DFT results

| Crystal | Space group | System | Method | Remark | Result |
|---|---|---|---|---|---|
| β-Si3N4(0001) surface with 6.0 NH2/nm² and 6.0 NH/nm² | - | reaction N-SiH2I* + NH3 → N-SiH2(NH2)* + HI (co-reactant's ligand exchange; following N-H* + SiH2I2 → N-SiH2I* + HI; the grafted Si is bonded to one NH of the surface), cell cross-section 1.50 nm² parallel to the surface | transition-state theory on r2SCAN+rVV10 | this method missed its lab check on barriers; the products lie above the transition state | log10 of the rate constant of crossing the barrier in s⁻¹ (from the adsorbed state, 300 °C) 7.7; log10 of the rate constant of crossing the barrier in s⁻¹ (from the adsorbed state, 400 °C) 8.2 |
| 4H-carborundum | P63mc, #186 | Y incorporated on the Si sublattice (YSi), 4H phase, silicon k position, q = -1, orientation-averaged, no scattering by free electrons or holes | PBEsol (partly with r2SCAN force constants) + T-matrix and Boltzmann transport | the same calculation in r2SCAN missed its lab check on dopants that give free carriers; the defect's scattering is probably a little low; from a small supercell, whose images affect the defect strongly | lattice thermal conductivity at 300 K (1e17 defects/cm³) 419 W/(m K); lattice thermal conductivity at 300 K (1e18 defects/cm³) 384 W/(m K); lattice thermal conductivity at 300 K (1e19 defects/cm³) 291 W/(m K); lattice thermal conductivity at 300 K (1e20 defects/cm³) 149 W/(m K) |
| wurtzite AlN:Ge with 6.25% cation-site substitution and 2.08% of cation sites vacant for charge compensation | - | zero stress, one Al44Ge3N48 SQS supercell, coherent switching path through the planar layered-hexagonal structure | r2SCAN+rVV10 | - | volume per cation site (at the transition state) 19.62 Å³; c/a ratio (at the transition state) 1.293; theoretical band gap (at the transition state) 3.4 eV |
| amorphous SiO2 of ordinary density, built by bond switching | - | - | r2SCAN on r2SCAN+rVV10 cells | the glass is a bond-switching model | static dielectric constant 3.81; electronic dielectric constant 2.13 |
| SiOCN (amorphous, 11 at% H, model formula Si40O40N18C10H14) | - | one N2 molecule, at one cell's bottleneck, in a ring of 9 Si, 2 C, 4 N and 3 O atoms, centred 1.93 Å from the nearest atom of the undisturbed glass, closest contact N to H 2.42 Å | transition-state theory on r2SCAN+rVV10 | not checked against measurements; the glass is a bond-switching model; for the intact gas, which may also react with the glass; uncertain by an order of magnitude or more; a real film may be far more permeable | log10 of the permeability in mol/(m s Pa) (that cell's, dilute gas, 25 °C) -34.2; log10 of the permeability in mol/(m s Pa) (that cell's, dilute gas, 200 °C) -27.2; log10 of the permeability in mol/(m s Pa) (that cell's, dilute gas, 400 °C) -23.6 |
| a single Ru adatom on Ru(0001) with Zn in a quarter of its top layer | - | - | DFT-PBEsol | not checked against measurements; the added element's arrangement is assumed | hopping diffusion barrier in the easiest direction 1.384 eV |
| the reactant complex of the gas-phase insertion CuI + SiH2 → Cu(SiH2I) | - | singlet | ωB97X-D3(BJ) | - | entropy at 298 K and 1 bar relative to the separated reactants -137.7 J/(mol K); total Hirshfeld charge on the first reactant's atoms -0.20 e |
| elementary step CHCHC(C)O* + * → CCHC(C)O* + H* on Mo(321) | - | - | RPBE//rev-vdW-DF2 | - | activation barrier from the adsorbed reactant 0.43 eV |
| Nb-substituted Hf0.5Zr0.5O2 in the antipolar orthorhombic Pbca structure with 12.5% dopant and 3.12% compensating vacancies, both on the cation sublattice | - | fully relaxed, single Zr14Hf13Nb4O64 SQS | DFT-PBEsol | not checked against measurements | energy relative to the polar Pca21 phase -9.7 meV per formula unit |
| HCl(ads) on IrSi(011) (b < a < c setting) with outermost Si layer | - | - | rev-vdW-DF2 | - | Cl-H bond length within the adsorbate 1.33 Å |
| interstitial H near the interface of amorphous HfO2 on amorphous In3GaZn2O8 | - | 5.6 Å into the amorphous HfO2 from interface 2, bonded to 1 Hf + 1 O at charge +1, bonded to 2 Hf at charge -1, Fermi level at the VBM of amorphous In3GaZn2O8, against H2 molecules | hybrid DFT (HSE06) | one site in one model; not checked against measurements | formation energy (charge +1) -2.96 eV; formation energy (charge -1) 3.86 eV |
| Pd (palladium) | Fm-3m, #225 | In solute atom at the (111) surface, substitutional In on a first-layer Pd site at the base of the {100}-microfaceted (A) step of unreconstructed (557), terrace width 13.4 Å, In spacing 8.2 Å along the step | DFT-PBEsol | - | height above the unrelaxed step edge -1.98 Å; offset from the unrelaxed step edge towards the lower terrace 1.65 Å; shortest In-Pd distance 2.69 Å |
| amorphous HfO2 with 6.7 OH per nm², after replacing 3.3 OH per nm² by Br | - | reaction OH(surface) + HBr(g) → Br(surface) + H2O(g), 1.20 nm² cell | rev-vdW-DF2//r2SCAN+rVV10 | not checked against measurements; a rebuilt layer, which a real surface needn't reach; one patch of a glass that a learned potential made | mean reaction energy (from zero up to this coverage) -0.41 eV; mean reaction energy (from 1.7 per nm² up to this coverage) -0.28 eV |
| NiAl | Pm-3m | Ru on Al's site | PBEsol + defect scattering theory | not checked against measurements | residual resistivity in the dilute limit 13.1 μΩ cm per at.% |
| gaseous CH3OCH2CH(O)CH3 | - | - | ωB97M-V//ωB97X-D3(BJ) | not checked against measurements | adiabatic ionization energy (the cation is rearranged) 5.59 eV |
| Pt5GaP | P4/mmm | r2SCAN structure | LAK + Boltzmann transport with a constant relaxation time | the same calculation in r2SCAN missed its lab check on Hall coefficients for a constant mean free path; the lattice has imaginary phonons at 295 K in one or more functionals; a component's sign depends on the scattering that is assumed | ordinary weak-field Hall coefficient at 295 K (negative if electron-like) (field along a) 8.96 ×10⁻¹⁰ m³/C; ordinary weak-field Hall coefficient at 295 K (negative if electron-like) (field along c) 10.8 ×10⁻¹⁰ m³/C; ordinary weak-field Hall coefficient at 295 K (negative if electron-like) (averaged over directions) 9.58 ×10⁻¹⁰ m³/C |
| AsH3 on θ-TaN(0001) with a full NH layer in place of the next N layer | - | intact molecule, surface coverage 1.12 nm^-2 | r2SCAN+rVV10 | an idealized termination | net Bader charge on the adsorbate 0.00 e; work function change on adsorption 0.03 eV |
| P-for-Te substitution in a freestanding 2H-phase WTe2 monolayer | - | - | rev-vdW-DF2 | not checked against measurements | formation energy when neutral (from black P and solid Te) 0.41 eV |
| silicon nitride Si-N scission by OH⁻ with N(CH3)4⁺ (aqueous, cluster model Si(OH)3-NHSiH3) | - | explicit solvation by 3 extra waters, 1 molar etchant in preassociated form, associative channel | ωB97M-V/C-PCM//B3LYP-D4 | this method missed its lab check; the change with temperature is unreliable; ωB97M-V's Si-N barriers are far below those from measured etch rates | log10 of the Eyring rate per bond in s⁻¹ (80 °C, 1 mol/L of preassociated etchant) 2.7 |
| clean Cu(111) surface | - | inhibitor layer of acetylacetone (enol) (bound by Hacac → C5H7O2* + ½ H2), cell footprint 1.48 nm² | rev-vdW-DF2//r2SCAN+rVV10 | r2SCAN+rVV10 missed its lab check on layers' densities and losses | saturation coverage (until sites run out or further molecules gain over 0.5 eV less than the first) 2.7 molecules per nm² |
| elementary step CH3CH* + * → CH2CH* + H* on Ni(111) | - | - | RPBE//rev-vdW-DF2 | not checked against measurements | reaction energy (each species adsorbed separately) 0.15 eV |
| single gas-phase pair of neutral Rb and Sb atoms | - | lowest-energy electronic solution found, classical scattering integral over the repulsive part of the pair potential, energy as E_CM | scalar-relativistic MP2 | not checked against measurements | momentum-transfer cross section (at 100 eV) 5.47 Å²; momentum-transfer cross section (at 300 eV) 3.34 Å²; momentum-transfer cross section (at 1000 eV) 1.84 Å²; momentum-transfer cross section (at 3000 eV) 0.963 Å² |
| gas-phase reaction Sn(NMe2)(OiPr)3 → Sn(NMe2)(OiPr)2 + OiPr | - | - | a collision-limit estimate on ωB97M-V//PBE0-D3(BJ) | not checked against measurements; unsure, as CCSD(T) disagrees | log10 of an upper bound on the high-pressure rate constant in s⁻¹ (200 °C) -13.7; log10 of an upper bound on the high-pressure rate constant in s⁻¹ (300 °C) -7.5; log10 of an upper bound on the high-pressure rate constant in s⁻¹ (400 °C) -3.2 |
| tungstenite (tungsten(IV) sulfide) | P63/mmc, #194 | K incorporated on the W sublattice (KW) | r2SCAN+rVV10 with HSE06 band edges | not converged with the cell's size; a lower state may be missing; such peaks were too low in GaN | emission peak if radiative (hole capture at charge -2) 0.79 eV |